Simulation summary

According to r2SCAN, Ba2STe in R3m (remark: without LO-TO splitting) has a highest optical phonon frequency at Γ of 183 cm⁻¹.